Simulation summary

- tetragonal rubidium cobalt oxide RbCoO2 in I-42d, no. 122: r²SCAN+U lowest energy among non-FM spin configurations, referenced to FM -298.3 meV per magnetic atom
- rhombohedral rubidium sodium scandium fluoride RbNa2ScF6 in R3c, no. 161: LDA formation energy -3.45 eV per atom
- monoclinic FH3NP in P2_1/c, no. 14: r²SCAN+D4 density 1.71 g/cm^3
- RbMgAs in P4/nmm: r²SCAN calculated E_gap 1.62 eV
- monoclinic Br6WXe in C2/c, no. 15, NM calculation: r²SCAN+rVV10 atomic volume 32.9 Å^3/atom
- orthorhombic F8GePd in Imm2, no. 44: GGA-PBE magnetic moment per atom 0.00 μB/atom
- RbNa2FeF6 in Fm-3m: r²SCAN+U calculated E_gap 4.04 eV
- orthorhombic cesium gold vanadium sulfide Cs2AuVS4 in Fddd, no. 70: r²SCAN+rVV10 formation energy -1.12 eV per atom
- perovskite NaO3Os: GGA-PBE modulus of rigidity (G) 90 GPa, Young's modulus of elasticity 225 GPa
- rhombohedral F2ILa in R-3m, no. 166: r²SCAN+D4 magnetic moment per atom 0.00 μB/atom
- monoclinic NPU2 in C2/m, no. 12: r²SCAN+rVV10 formation energy -1.30 eV per atom
- trigonal AlAs2K2NaO6 in P-3m1, no. 164: r²SCAN formation energy -1.96 eV per atom
- trigonal Ac2Ba4GeTe5 in P-3m1, no. 164: HSE calculated E_gap 0.67 eV
- orthorhombic B6LiSi in Immm, no. 71: GGA-PBE density 2.27 g/cm^3, energy above the lowest-energy combination of other phases 40 meV atom⁻¹, E_coh 5.62 eV per atom
- tetragonal intermetallic ZrMnFeIr5 in P4/mmm, no. 123: r²SCAN largest atom-resolved magnetic moment 3.47 Bohr magnetons, net magnetization 0.00 T, Fermi-level spin polarization magnitude 0.0 %, lowest energy among non-FM spin configurations, referenced to FM -155 meV per magnetic atom
- rhombohedral copper zirconium niobium selenide CuZr2NbSe6 in R-3, no. 148: r²SCAN+rVV10 largest atom-resolved magnetic moment 0.67 Bohr magnetons, net magnetization 0.00 T, Fermi-level spin polarization magnitude 0.0 %, lowest energy among non-FM spin configurations, referenced to FM -22 meV per magnetic atom